Nd4S3Br6 (C2/c) | r2SCAN and r2SCAN+rVV10 | electronic part of the relative permittivity (ε<sub>el</sub>): 5.00 | vibrational part of the static dielectric constant: 12.0 | index of refraction (n): 2.24 | birefringence: 0.103 | sub-gap reflectivity R: 0.146 | electronic contribution to the polarizability: 49.0 Å³ per formula unit
CuAu-ordered GaAlAs2 (P-4m2), holes | HSE06 + SOC | Seebeck coefficient (1e+18 cm⁻³ doping, 600 K): 577 uV/K | Seebeck coefficient (1e+19 cm⁻³ doping, 600 K): 381 uV/K | Seebeck coefficient (1e+20 cm⁻³ doping, 600 K): 201 uV/K | Seebeck coefficient (1e+21 cm⁻³ doping, 600 K): 81 uV/K